{"formula": "tungsten(VI) oxide", "sg": "Pm-3m, cubic", "case": "-0.8% [001] uniaxial strain", "xc": "DFT-LDA", "remark": "doubtful", "wavenumber of the lowest-lying optical phonon at the Brillouin zone centre (negative if imaginary) [cm^-1]": -254.5}
{"formula": "WN2", "sg": "P63/mmc", "xc": "DFT (PBEsol)", "wavenumber of the lowest-lying optical phonon at the Brillouin zone centre (negative if imaginary) [cm^-1]": 122.6}
{"formula": "Li2CdPb", "sg": "Fm-3m", "xc": "revPBE", "wavenumber of the lowest-lying optical phonon at the Brillouin zone centre (negative if imaginary) [cm^-1]": 64.90}
{"formula": "InScNP", "sg": "P3m1, trigonal", "case": "+2.25% equibiaxial strain in (0001)", "xc": "PET-OMAD-S (machine-learned potential)", "wavenumber of the lowest-lying optical phonon at the Brillouin zone centre (negative if imaginary) [cm^-1]": 92.33}
{"formula": "GeSi₃", "sg": "P-4m2, tetragonal", "case": "ε_biax = +3.6% in the (100) plane, all other strains zero", "xc": "r2SCAN meta-GGA", "wavenumber of the lowest-lying optical phonon at the Brillouin zone centre (negative if imaginary) [cm^-1]": 143.2}
{"formula": "beryllium", "sg": "P6₃/mmc, hexagonal", "case": "+0.8% equibiaxial strain in (0001)", "xc": "PET-OMAD-S (machine-learned potential)", "wavenumber of the lowest-lying optical phonon at the Brillouin zone centre (negative if imaginary) [cm^-1]": 464.8}
{"formula": "zinc-blende HgSe", "sg": "F-43m", "case": "-1.2% biaxial strain in the (111) plane", "xc": "r2SCAN meta-GGA", "wavenumber of the lowest-lying optical phonon at the Brillouin zone centre (negative if imaginary) [cm^-1]": 118.7}
{"formula": "W₃Mo₅N₈", "sg": "P3m1, trigonal", "xc": "PET-OMat-S (machine-learned potential)", "wavenumber of the lowest-lying optical phonon at the Brillouin zone centre (negative if imaginary) [cm^-1]": -49.42}
{"formula": "RuCo", "sg": "Cm, monoclinic", "xc": "PET-OMat-S (machine-learned potential)", "wavenumber of the lowest-lying optical phonon at the Brillouin zone centre (negative if imaginary) [cm^-1]": 114.3}
{"formula": "Y₅AlP₆", "sg": "P-6m2, hexagonal", "xc": "PET-MAD-S 1.6+D3(BJ) (machine-learned potential)", "wavenumber of the lowest-lying optical phonon at the Brillouin zone centre (negative if imaginary) [cm^-1]": 43.40}
{"formula": "LuScAl₂O₆", "sg": "P4/mmm, tetragonal", "xc": "MACE-MPA-0 (machine-learned potential)", "wavenumber of the lowest-lying optical phonon at the Brillouin zone centre (negative if imaginary) [cm^-1]": -239.4}
{"formula": "Sn₆C₅Ge", "sg": "R3, rhombohedral", "xc": "PET-MAD-S 1.6 (machine-learned potential)", "wavenumber of the lowest-lying optical phonon at the Brillouin zone centre (negative if imaginary) [cm^-1]": 82.13}